With DFT-HSE06, we obtain for AlGa2As3 (space group P-4m2) (22% unlike-species pairs, P-4m2 ordering) (remark: doubtful: it includes the strain energy of another functional's geometry) an energy relative to the P-4m2 order with 44% unlike pairs of -0.837 meV/atom.